{"compound": "amorphous In-Ga-Zn oxide (In:Ga:Zn = 4:1:1)", "system": "O atom (bonded to 3 In; to 3 In and 1 Ga without the defect; 2.72 Å from the defect) at an O vacancy holding one H (charge -1; as H on metal; the missing O was bonded to 2 In and 2 Ga; nearest metals Ga at 1.8 Å, Ga at 2.2 Å, In at 2.3 Å, In at 2.3 Å and Ga at 3.4 Å)", "method": "LAK on r²SCAN geometries", "remark": "such values missed their lab check; a learned potential made the glass; the structure isn't a minimum in HSE06; it may ionize in a larger cell; metals trap two of the electrons, and in HSE06 such forms are almost never as stable as charge +1; the sign means little, as η is near 1", "¹⁷O quadrupole coupling constant (C_Q) [MHz]": 2.81}
{"compound": "the reaction cyclo[CH(O)CHCHCHCH]* → CHCHCHCHCHO* on Co(0001)", "method": "rev-vdW-DF2", "remark": "not checked against measurements", "energy change of the surface reaction, each species adsorbed on its own [eV]": -0.24}
{"compound": "amorphous Si3N4 with 4.3 NH2 and 4.3 NH per nm²", "system": "reaction N-H* + SiMe3(NHSiMe3) → N-SiMe3* + SiMe3(NH2) (SiMe3(NHSiMe3) = hexamethyldisilazane), 1.16 nm² cell, gas at 10 Pa", "method": "transition-state theory on HSE06-D3(BJ)//r²SCAN+rVV10", "remark": "r2SCAN+rVV10 missed its lab check on sticking probabilities; its edge-sharing tetrahedra may be unusually reactive; one patch of a glass that a learned potential made; the slab has a lower form", "Arrhenius activation energy Ea with the adsorbed state as initial state, T = 250 °C [eV]": 1.63, "log10[k(250 °C)/s⁻¹] for the adsorbed precursor state reacting": -3.6, "log10 kr (reverse reaction, kr in s⁻¹) at 250 °C": -6.0, "log10 of the reactive uptake coefficient at 250 °C": -13.5}
{"compound": "gas-phase reaction ZnCl(NSi2H6) → ZnCl + NSi2H6", "system": "NSi2H6: disilylamido", "method": "a collision-limit estimate on CCSD(T)//PBE0-D3(BJ)", "remark": "not checked against measurements", "upper bound on log10(k∞/s⁻¹) at 200 °C": -25.3, "upper bound on log10(k∞/s⁻¹) at 300 °C": -17.6, "upper bound on log10(k∞/s⁻¹) at 400 °C": -12.2}